GaSb (gallium antimonide), Sb_Ga center, charge state +2 / r²SCAN (remark: such values missed their lab check, which had only other elements; one k-point can split like atoms by about 0.3 eV) / initial-state ΔBE(Sb 3d) vs. defect-free crystal (single atom at r = 0.0 Å from defect center): 1.72 eV / mean initial-state Sb 3d binding energy shift of 4 atoms at 2.8 Å from the defect centre, relative to the pristine crystal: 0.90 eV / mean initial-state Ga 2p binding energy shift of 11 atoms at 4.4 Å from the defect centre, relative to the pristine crystal: 0.43 eV